- amorphous Ge30Se42Te28: r²SCAN+rVV10 (remark: a learned potential made the glass) density ρ 4.710 g/cm3, tensile modulus 17.511 GPa, mean coordination number (MCN) 2.610, average bond length 2.492 angstrom, energy of formation ΔE_f -0.092 eV atom⁻¹
- amorphous Fe0.9Ta0.1 alloy: DFT (r2SCAN) (remark: a learned potential made the glass) vibrational specific heat (harmonic, T = 100 K) 0.206 J/(g K), vibrational specific heat (harmonic, T = 150 K) 0.274 J/(g K), vibrational specific heat (harmonic, T = 200 K) 0.308 J/(g K), vibrational specific heat (harmonic, T = 250 K) 0.327 J/(g K), vibrational specific heat (harmonic, T = 300 K) 0.338 J/(g K), vibrational specific heat (harmonic, T = 400 K) 0.349 J/(g K)
- amorphous As7S73Te20: r²SCAN+rVV10 (remark: a learned potential made the glass; this method failed its lab check; its conductivities tend to be low) Allen–Feldman thermal conductivity κ_AF at T = 100 K 0.135 W/m·K, Allen–Feldman thermal conductivity κ_AF at T = 150 K 0.143 W/m·K, Allen–Feldman thermal conductivity κ_AF at T = 200 K 0.147 W/m·K, Allen–Feldman thermal conductivity κ_AF at T = 250 K 0.148 W/m·K, Allen–Feldman thermal conductivity κ_AF at T = 400 K 0.150 W/m·K, Allen–Feldman thermal conductivity κ_AF at T = 500 K 0.151 W/m·K
- a-Sn0.76Mg0.18Ga0.06O1.79: r²SCAN+rVV10 (remark: a learned potential made the glass; this method failed its lab check; its conductivities tend to be low) Allen–Feldman thermal conductivity κ_AF at T = 600 K 0.959 W/m·K